Calculations on Co on Zn's site in CuZn3InS5 [P1] (site 1a at 0.0 0.2 0.4) with r2SCAN with HSE06 band edges (remark: further charges may be stable) yield a unpaired electrons (charge 0) of 3 and a unpaired electrons (charge -1) of 2.